Calculated properties

crystal & space group & method & bulk modulus [GPa] \\
\hline
SnRu$_2$Sc$_3$ & P4/mmm, tetragonal & DFT-r2SCAN & 120 \\
HfAgYS$_4$ & Imma, orthorhombic & DFT-r2SCAN & 68 \\